Within r²SCAN, a (40-1) slab of TiMo5 (space group C2/m, no. 12) is found to have a work function of 3.79 eV.